DFT results

formula; space group; case; method; Gd self-force constant along the softest principal axis [eV/Å²]; intermediate principal value of the onsite force-constant tensor Φii of the gadolinium atom [eV/Å²]; on-site IFC of Gd (stiffest axis) [eV/Å²]
beta-Ga2O3; C2/m, no. 12; gadolinium substitutional on gallium, uncharged, at the octahedral gallium position; r2SCAN; 14.4; 19.9; 24.2